DFT results

According to r²SCAN, a dilute Ru impurity in orthorhombic FeAlSi2 (space group Cmcm) has a solution energy of Ru on the Fe site of -1.65 eV, a ΔH_sol(Ru on Fe site) at saturation of 0.62 eV and a volume change per Ru atom substituting for Fe of 6.6 Å^3.